DFT results

compound; symmetry; case; functional; remark; result
ZrHfSi2O8; C222, orthorhombic; -0.5% uniaxial deformation along [100]; DFT-PBE; -; "strain-induced change in total energy 0.161 meV atom⁻¹; uniaxial normal stress (compression negative) -0.892 GPa"
SnSe; -; 2D sheet, biaxially strained in plane by -1%; PET-OMat-S (machine-learned potential); -; "strain-induced change in total energy 1.627 meV atom⁻¹; average in-plane stress (tensile positive) -0.572 N/m"
MoNbSe3S; P3m1, trigonal; under biaxial strain of +1.5% in the (0001) plane; DFT (LDA); doubtful: it includes the strain energy of another functional's geometry; strain-induced change in total energy 14.09 meV atom⁻¹
ZnCdGa4O8; F-43m; -1.5% biaxial strain in the (001) plane; GFN1-xTB (tight binding); -; "strain-induced change in total energy 1.535 meV atom⁻¹; direction-averaged in-plane stress σ_ip (positive for tension) -1.407 GPa"
GaInO3; R-3, rhombohedral; under biaxial strain of +1% in the (0001) plane; DFT-PBE; -; "strain-induced change in total energy 2.542 meV atom⁻¹; direction-averaged in-plane stress σ_ip (positive for tension) 3.441 GPa"
NbAlPb2O6; P4/mmm, tetragonal; under biaxial strain of +2% in the (001) plane; DFT-PBEsol; -; "strain-induced change in total energy 10.44 meV atom⁻¹; direction-averaged in-plane stress σ_ip (positive for tension) 6.594 GPa"
Zn2Mg2STe3; Pm, monoclinic; under biaxial strain of +1.6% in the (001) plane, other dimensions fixed; PET-OMAD-S (machine-learned potential); -; "strain-induced change in total energy 4.197 meV atom⁻¹; direction-averaged in-plane stress σ_ip (positive for tension) 1.445 GPa"
ZrHfO4; P-4m2, tetragonal; under biaxial strain of +1.5% in the (001) plane; DFT-PBE; -; "strain-induced change in total energy 8.666 meV atom⁻¹; direction-averaged in-plane stress σ_ip (positive for tension) 8.016 GPa"
BeO; P42/mnm; +2% biaxial strain in the (001) plane; DFT-PBEsol; -; "strain-induced change in total energy 6.876 meV atom⁻¹; direction-averaged in-plane stress σ_ip (positive for tension) 7.928 GPa"
Hf3ZrN2; Amm2; +1.2% uniaxial strain along [001]; PET-MAD-S 1.6 (machine-learned potential); -; "strain-induced change in total energy 2.078 meV atom⁻¹; uniaxial normal stress (compression negative) 3.411 GPa"
fluorite CdF2; -; under biaxial strain of -3.6% in the (001) plane, other dimensions fixed; WC; doubtful: it includes the strain energy of another functional's geometry; strain-induced change in total energy 28.66 meV atom⁻¹
Ti2LiO4 spinel; -; under biaxial strain of +0.75% in the (001) plane; MACE-MPA-0 (machine-learned potential); -; "strain-induced change in total energy 0.698 meV atom⁻¹; direction-averaged in-plane stress σ_ip (positive for tension) 1.378 GPa"
Cu5Ni; P4/mmm, tetragonal; +1% uniaxial deformation along [100]; MEAM (force field); -; "strain-induced change in total energy 0.548 meV atom⁻¹; uniaxial normal stress (compression negative) 1.474 GPa"
SnTi3Y4O14; R-3m, rhombohedral; +3% [1-100]/[11-20] shear strain; DFT-PBEsol; -; "strain-induced change in total energy 3.603 meV atom⁻¹; shear stress 3.239 GPa"
rhombohedral KNbO3; R3m; +1% uniaxial strain along [0001]; DFT-PBE; -; "strain-induced change in total energy 0.619 meV atom⁻¹; uniaxial normal stress (compression negative) 1.732 GPa"
In3Ni2; P-3m1, trigonal; under biaxial strain of +2% in the (0001) plane, other dimensions fixed; PET-OMat-S (machine-learned potential); -; "strain-induced change in total energy 8.916 meV atom⁻¹; direction-averaged in-plane stress σ_ip (positive for tension) 3.722 GPa"
InBiSb2Te6; Cm, monoclinic; +2% uniaxial deformation along [010]; PBE+D3(BJ); -; "strain-induced change in total energy 1.783 meV atom⁻¹; uniaxial normal stress (compression negative) 0.904 GPa"
MgSiPAs; R3m; +3% biaxial strain in the (0001) plane, other dimensions held; DFT-PBEsol; doubtful; strain-induced change in total energy 13.78 meV atom⁻¹
Ta2NbAl9; Fmmm; +1.6% uniaxial strain along [001], other dimensions held; PET-OMat-S (machine-learned potential); -; "strain-induced change in total energy 3.328 meV atom⁻¹; uniaxial normal stress (compression negative) 4.140 GPa"
Cd2Sb2O7; Fd-3m; -3% biaxial strain in the (001) plane; PET-OMat-S+D3(BJ) (machine-learned potential); -; "strain-induced change in total energy 21.40 meV atom⁻¹; direction-averaged in-plane stress σ_ip (positive for tension) -9.336 GPa"
SnNiRuSi; Pmn21, orthorhombic; under biaxial strain of +1.6% in the (100) plane; DFT-PBE; doubtful; strain-induced change in total energy 2.926 meV atom⁻¹
delafossite RhCuO2; R-3m, rhombohedral; +1.6% uniaxial deformation along [1-100]; DFT-PBEsol; -; "strain-induced change in total energy 1.201 meV atom⁻¹; uniaxial normal stress (compression negative) 2.343 GPa"
VFe2Al; Fm-3m; -4.5% uniaxial strain along [001]; DFT-PBE; -; "strain-induced change in total energy 28.73 meV atom⁻¹; uniaxial normal stress (compression negative) -17.87 GPa"
Pb3ZrTi2O9; Pm; +0.75% biaxial strain in the (001) plane; DFT-PBEsol; -; "strain-induced change in total energy 0.770 meV atom⁻¹; direction-averaged in-plane stress σ_ip (positive for tension) 1.474 GPa"
Sb4SeTe5; P1, triclinic; under biaxial strain of +3% in the (100) plane, other dimensions fixed; r2SCAN+D3(BJ); -; "strain-induced change in total energy 10.61 meV atom⁻¹; direction-averaged in-plane stress σ_ip (positive for tension) 1.569 GPa"
Ge3Si5; Cm, monoclinic; +1.5% uniaxial deformation along [100]; DFT-PBEsol; -; "strain-induced change in total energy 2.327 meV atom⁻¹; uniaxial normal stress (compression negative) 2.362 GPa"
PbSiGe2; Pmm2, orthorhombic; +1.5% uniaxial deformation along [100]; LAK; -; "strain-induced change in total energy 1.696 meV atom⁻¹; uniaxial normal stress (compression negative) 1.337 GPa"
ZnNdSbO; P4/nmm, tetragonal; under biaxial strain of -0.75% in the (001) plane; MACE-MPA-0 (machine-learned potential); -; "strain-induced change in total energy 0.988 meV atom⁻¹; direction-averaged in-plane stress σ_ip (positive for tension) -1.018 GPa"
Ga2Al3P2As3; Cm; +3.6% biaxial strain in the (001) plane; PET-OMat-S (machine-learned potential); -; "strain-induced change in total energy 20.66 meV atom⁻¹; direction-averaged in-plane stress σ_ip (positive for tension) 3.955 GPa"
elpasolite (AlNaK2F6); -; under biaxial strain of +2% in the (110) plane; revPBE+D3(BJ); -; "strain-induced change in total energy 3.095 meV atom⁻¹; direction-averaged in-plane stress σ_ip (positive for tension) 1.705 GPa"
AlGaN2; P3m1, trigonal; under biaxial strain of +3% in the (0001) plane; PET-OMAD-S (machine-learned potential); -; "strain-induced change in total energy 24.76 meV atom⁻¹; direction-averaged in-plane stress σ_ip (positive for tension) 11.46 GPa"
MoAsF; R3m, rhombohedral; +2.25% [1-100] uniaxial strain, lateral dimensions fixed; PBE+D3(BJ); -; "strain-induced change in total energy 4.378 meV atom⁻¹; uniaxial normal stress (compression negative) 4.140 GPa"